Calculations on the C-on-Si substitutional center near the interface of SiO2 with the polar basal planes of 4H-SiC (4H-SiC(000-1)/SiO2, C face, interface 2, 1.4 Å inside the SiC, site coordination 4 C) with HSE06 hybrid DFT (remark: one site in one model; one charge is only metastable; this method missed its lab check; includes rebonding) yield an E_opt(+1 → 0) above EV of 4H-SiC of 1.78 eV, an E_relax after vertical transition (+1 → 0) of 1.85 eV and an offset ΔQ of the potential energy minima in the configuration coordinate diagram, +1/0 of 3.8 amu^½ Å.